{"formula": "α-quartz silica", "sg": "#154", "case": "Ge-O pair (Ge_Si–O_i), q = -2, point group C1", "xc": "r2SCAN", "length of the defect's O-Si bond [Å]": 1.662, "net integrated spin magnetization [μ_B]": 0}